Computed values

With HLE17, we obtain for a (11-20) slab of YNi2In (R-3m, no. 166) (film thickness 8.8 Å) a calculated bandgap of 0.00 eV.

Calculations on a (110) slab of MgAgBi (F-43m, no. 216) (film thickness 7.0 Å) with HSEsol yield a calculated bandgap of 0.00 eV.